Within r2SCAN+rVV10//rev-vdW-DF2, the reaction CH3C(C)C(CH3)CHO* + O* → CH3C(C)C(CH3)CO* + OH* on Ru(10-15) (remark: not checked against measurements) is found to have a reaction energy (each species adsorbed separately) of -0.08 eV.
Within optB88-vdW//rev-vdW-DF2, CCCH(O)O* dissociation into HCOO* and C2* on Mo(321) (remark: not checked against measurements) is found to have a reaction energy (each species adsorbed separately) of -0.43 eV.